DFT results

formula & symmetry & functional & atomic volume [A^3/atom] \\
\hline
SnCuO$_2$ & P4mm, tetragonal & rev-vdW-DF2 & 16.0 \\
CrMo$_2$VN$_4$ & P-3m1, trigonal & LAK & 9.5 \\